{"compound": "NiNa₂RbO₂", "space_group": "#139", "method": "r²SCAN", "average volume per atom [Å^3/atom]": 16.8}
{"compound": "KCNSe", "space_group": "#14", "method": "PET-MAD-S 1.6 (machine-learned potential)", "average volume per atom [Å^3/atom]": 24.7}
{"compound": "IrZrSb", "space_group": "#111", "method": "r²SCAN", "average volume per atom [Å^3/atom]": 21.7}
{"compound": "Zn₂Cu₄Si₂TeSe₇", "space_group": "#1", "method": "r²SCAN", "average volume per atom [Å^3/atom]": 21.8}